Computed values

crystal  symmetry  system  theory  result
TaNbVWTe8  Cm  biaxial ε_∥ = +1.5%, (100) plane  r2SCAN+rVV10  unit-cell edge length a 28.16 Å; b-axis lattice constant 3.705 Å; lattice constant c 6.399 Å; density 7.810 g/cc; average nearest-neighbor distance 2.752 Å; distance from vanadium to the closest atom in its first coordination shell 2.746 Å
NbW2Mo3Co7  R3m  -1.2% biaxial strain in the (0001) plane  r²SCAN  unit-cell edge length a 4.706 Å; lattice constant c 26.00 Å; density 11.60 g/cc; average nearest-neighbor distance 2.477 Å; distance from molybdenum to the closest atom in its first coordination shell 2.677 Å; longest Mo–X distance (X = first-shell neighbor) 3.028 Å